DFT (r2SCAN) gives the vanadium manganese carbide V4Mn2C5 in C2/m, no. 12 a bulk modulus of 219 GPa.
DFT (r2SCAN) gives Y4Mn3Al5 intermetallic in P-6m2, no. 187 a bulk modulus of 72 GPa.
DFT (r2SCAN) gives TiTa2WReB4C3 in P3m1 a bulk modulus of 333 GPa.
DFT (r2SCAN) predicts that CoMn4SiB2 in C2/m, no. 12 has a bulk modulus of 167 GPa.
r2SCAN+U gives FeNiHTeO6 in P2_1, no. 4 a bulk modulus of 156 GPa.
DFT (r2SCAN) gives double perovskite ScKRb2F6 in Fm-3m, no. 225 a bulk modulus of 39 GPa.
r2SCAN+rVV10 predicts that Rb9Pt2C4I5 in C2/m has a bulk modulus of 20 GPa.
DFT (r2SCAN) predicts that Mn2WAl in Fm-3m has a bulk modulus of 150 GPa.
DFT (r2SCAN) gives the yttrium cobalt gallium oxide YCo2GaO5 in P6_3/mmc, no. 194 a bulk modulus of 161 GPa.
r2SCAN+D4 gives W2O5I2 in C2/c, no. 15 a bulk modulus of 55 GPa.
DFT (r2SCAN) gives Cu2Zn intermetallic in Fm-3m, no. 225 a bulk modulus of 142 GPa.
DFT (r2SCAN) gives C15 Ni2Ce a bulk modulus of 134 GPa.
DFT (r2SCAN) gives the iron rhodium beryllium silicide Fe2Rh3Be4Si in P4/mmm, no. 123 a bulk modulus of 187 GPa.
DFT (r2SCAN) gives the manganese cobalt phosphide MnCoP2 in Pmc2_1, no. 26 a bulk modulus of 164 GPa.
DFT (r2SCAN) predicts that PrH3 in C2/m has a bulk modulus of 77 GPa.
DFT-PBEsol gives the scandium iron silicide ScFe6Si6 in P6/mmm, no. 191 a bulk modulus of 204 GPa.